Crystal  Symmetry  Case  Functional  Remark  Proportion of states on the magnetic ions at the poorer edge of the DMFT band gap, defined as 0 if the gap is absent or set by a broad band [%]
cubic SrVO₃  -  double counting: following, kelvin: 600  r2SCAN+DMFT at 600 K  -  0.00
NiGe2SiO7  P1  double counting: following, kelvin: 600  r2SCAN+DMFT at 600 K  -  0.00
orthorhombic MgRuB₄  Pbam, No. 55  double counting: fixed, kelvin: 600  r2SCAN+DMFT at 600 K with a fixed double counting  -  0.00
monoclinic RbCrVO₃F₃  P2₁/m, No. 11  double counting: following, kelvin: 600  r2SCAN+DMFT at 600 K  -  7
rhombohedral CrTe  R3̄m, No. 166  double counting: fixed, kelvin: 600  r2SCAN+DMFT at 600 K with a fixed double counting  -  0.00
triclinic Cs₃NiO₃  P1̄, No. 2  double counting: following, kelvin: 600  r2SCAN+DMFT at 600 K  -  40
orthorhombic TbCuO₃  Pnma, No. 62  double counting: following, kelvin: 600  r2SCAN+DMFT at 600 K  4f levels left out  0.00